orthorhombic Ir<sub>6</sub>CoGa<sub>5</sub> in Immm
functional: DFT (PBEsol)
lattice parameter a: 4.232 Å
cell parameter along the b axis: 6.008 Å
unit cell dimension c: 12.75 Å

SrAgCuSi2 in I-4m2
functional: DFT (LDA)
DOS near E<sub>F</sub> (about ±0.4 eV): 0.322 states/eV per atom

Ba2Ge2AsP3 in C2
functional: PBEsol+D3(BJ)
average volume per atom: 25.0 Å³ per atom

V4W5 in C2/m, (001) surface, 6.5 Å film
functional: DFT (r2SCAN)
work function Φ: 3.53 eV

orthorhombic Zn<sub>2</sub>AgF<sub>5</sub> in Cmcm
functional: hybrid DFT (HSE06)
formation energy from the elements: -2.13 eV per atom

tetragonal AmOCl (americium oxychloride) in P4/nmm
functional: OFR2
remark: doubtful
DOS near E<sub>F</sub> (about ±0.4 eV): 1.335 states/eV per atom
spin polarisation near the Fermi level: 100 %

Y2Sc2CSb2 in I4/mmm
functional: DFT (PBEsol)
DOS near E<sub>F</sub> (about ±0.4 eV): 0.701 states/eV per atom

hexagonal Ba<sub>3</sub>Al<sub>5</sub> in P6<sub>3</sub>/mmc, neutral v<sub>Al</sub> (10-fold site), 32-site supercell
functional: vdW-DF-cx
DOS near E<sub>F</sub> (about ±0.4 eV): 0.525 states/eV per atom